First-principles data

| Compound | System | Theory | Remark | Result |
|---|---|---|---|---|
| β-Si3N4(0001) with 6.0 NH2 and 6.0 NH per nm² | band of the antisymmetric C-H stretch of CH2 bonded to C and N (mixed with the C-H stretch of CH3 bonded to N; 2 modes per cell) at the reacting site after the step N-Hf(NH2)(NEtMe)2* + NH3 → N-Hf(NH2)2(NEtMe)* + HNEtMe (earlier: Hf(NEtMe)4 binds at N-H and loses NEtMe as HNEtMe, then NH3 replaces the grafted group's NEtMe with NH2, releasing HNEtMe), 1.5 nm² cell | r2SCAN+rVV10 | not checked against measurements; the product may have lower forms | per-cell infrared absorption intensity for light polarized normal to the surface 53 km/mol |
| amorphous SiO2 with 4.1 OH per nm² | band of the bend of OH bonded to Mo and Si (one mode per cell) at the reacting site before the step O-H* + O-MoOCl3* → (O)2MoOCl2* + HCl (earlier: MoOCl4 binds at O-H and loses Cl as HCl), 1.5 nm² cell | DFT (PBEsol) | not checked against measurements; one small patch, and a learned potential made the glass | per-cell infrared absorption intensity for light polarized normal to the surface 32 km/mol |
| otherwise H-passivated Si(001)-(2×1) surface | band of the antisymmetric B-H stretch of BH2 bonded to two Si (one mode per cell) at the reacting site after the step BH3(g) → BH2* + H* (at neighbouring atoms of two dimers in one row (bare Si and bare Si)), lateral cell size 2.4 nm² | DFT (PBEsol) | not checked against measurements; the product may have lower forms; rough, from few k-points | infrared intensity per cell, sum of the two in-plane polarizations 58 km/mol |
| Ru(0001) (clean) | band of the C-C stretch of CH bonded to two C and Ru (mixed with the bend of CH bonded to two C and Ru; the highest in wavenumber of 4 such; one mode per cell) at the reacting site after the step C5H5* → C5H4* + H* (earlier: Cp is adsorbed alone), lateral cell size 1.0 nm² | rev-vdW-DF2 | not checked against measurements; the product may have lower forms | per-cell infrared absorption intensity for light polarized normal to the surface 0.0 km/mol |
| clean Si0.75Ge0.25(001)-2×1 | band of the wag of SiH2 bonded to two Si (mixed with the twist of SiH2 bonded to two Si; one mode per cell) at the reacting site after the step Si2H6(g) → Si2H5* + H* (at the two atoms of one dimer (bare Si and bare Si)), 2.4 nm² cell | DFT (PBEsol) | not checked against measurements; the product may have lower forms | per-cell infrared absorption intensity for light polarized normal to the surface 1.0 km/mol |
| amorphous InGaZnO4 with 6.9 OH per nm² | band of the rock of CH3 bonded to Al (the higher in wavenumber of 2 such; 2 modes per cell) at the reacting site before the step O-H* + O-AlMe2* → (O)2AlMe* + CH4 (earlier: AlMe3 monomer binds at O-H and loses Me as CH4), 1.2 nm² cell | rev-vdW-DF2 | not checked against measurements; one small patch, and a learned potential made the glass | per-cell infrared absorption intensity for light polarized normal to the surface 22 km/mol |
| bare W(110) | band of the Mo-O stretch of O bonded to Mo and W (mixed with the W-O stretch of O bonded to Mo and W; one mode per cell) at the reacting site after the step MoO2Cl2 → MoOCl2* + O*, 1.1 nm² cell | r2SCAN+rVV10 | not checked against measurements; the product may have lower forms | per-cell infrared absorption intensity for light polarized normal to the surface 6.7 km/mol |
| pristine GaN(10-10) | band of the symmetric C-H stretch of CH3 bonded to N (2 modes per cell) at the reacting site after the step SiMe3(NMe2) → SiMe3* + NMe2*, lateral cell size 1.0 nm² | DFT (PBEsol) | not checked against measurements; the product may have lower forms; rough, from few k-points | infrared intensity per cell, sum of the two in-plane polarizations 240 km/mol |
| Mo(110) (clean) | band of the umbrella of CH3 bonded to N (2 modes per cell) at the reacting site before the step NMe2* + H* → HNMe2 (earlier: HNMe2 dissociates at a bond to H), lateral cell size 1.1 nm² | DFT (PBEsol) | not checked against measurements | per-cell infrared absorption intensity for light polarized normal to the surface 1.3 km/mol |
| hydroxylated α-Al2O3(0001) surface with 15.3 bridging OH groups per nm² | band of the bend of OH bonded to two Al (the 2nd highest in wavenumber of 3 such; 5 modes per cell) at the reacting site after the step O-H* + (O)2MoF4* → (O)3MoF3* + HF (earlier: MoF6 binds at O-H and loses F as HF, then the grafted group loses F as HF to another O-H), lateral cell size 1.4 nm² | DFT (PBEsol) | not checked against measurements; the product may have lower forms; rough, from few k-points | infrared intensity per cell, sum of the two in-plane polarizations 860 km/mol |
| bare Al(111) | band of the bend of CH bonded to two C (mixed with the C-C stretch of CH bonded to two C; the 4th highest in wavenumber of 6 such; one mode per cell) at the reacting site after the step RuCp2 → Ru(C5H5)* + C5H5*, 1.1 nm² cell | DFT (PBEsol) | not checked against measurements; the product may have lower forms | per-cell infrared absorption intensity for light polarized normal to the surface 0.0 km/mol |
| hydroxylated monoclinic HfO2(-111) slab carrying 2.3 bridging and 2.3 terminal OH groups per square nanometer | band of the antisymmetric Mo-O stretch of O bonded to Hf and Mo (2 modes per cell) at the reacting site before the step O-H* + O-MoO2Cl* → (O)2MoO2* + HCl (earlier: MoO2Cl2 binds at O-H and loses Cl as HCl), lateral cell size 1.3 nm² | DFT (PBEsol) | not checked against measurements; other bonds also changed, which the equation doesn't show | per-cell infrared absorption intensity for light polarized normal to the surface 37 km/mol |
| Rh(111) (clean) | band of the Rh-F stretch of F bonded to Mo and Rh (mixed with the skeletal bend at Mo bonded to five F and three Rh; 2 modes per cell) at the reacting site after the step MoF6 → MoF5* + F*, lateral cell size 1.0 nm² | r2SCAN+rVV10 | not checked against measurements; the product may have lower forms | per-cell infrared absorption intensity for light polarized normal to the surface 13 km/mol |
| hydroxylated (001) face of monoclinic-phase ZrO2 with bridge-bonded OH at an areal density of 7.5 nm⁻² | band of the O-H stretch of OH bonded to two Zr (3 modes per cell) at the reacting site before the step O-H* + MoO2Cl2 → O-MoO2Cl* + HCl, lateral cell size 1.1 nm² | r2SCAN+rVV10 | not checked against measurements | per-cell infrared absorption intensity for light polarized normal to the surface 32 km/mol |
| pristine InAs(110) | band of the symmetric N-C stretch of CH3 bonded to N (one mode per cell) at the reacting site after the step SiMe3(NMe2) → SiMe3* + NMe2*, lateral cell size 1.6 nm² | r2SCAN+rVV10 | not checked against measurements; the product may have lower forms | per-cell infrared absorption intensity for light polarized normal to the surface 15 km/mol |
| (110)-oriented germanium with hydrogen surface termination outside the reaction site | band of the bend of GeH bonded to three Ge (4 modes per cell) beside the reacting site before the step Si2H6(g) → Si2H5* + H* (at two bonded surface atoms (bare Ge and bare Ge)), lateral cell size 1.4 nm² | rev-vdW-DF2 | not checked against measurements | per-cell infrared absorption intensity for light polarized normal to the surface 2.6 km/mol |